Simulation summary

ordered NiGe0.25Si0.75 (P21) (at 6 GPa) was studied in PBE, where its density of states within about 0.4 eV of the Fermi energy equals 0.302 states/eV per atom. Within PBEsol+SOC, Lu2ScMg9 (P-3m1) is found to have a density of states within about 0.4 eV of the Fermi energy of 0.806 states/eV per atom.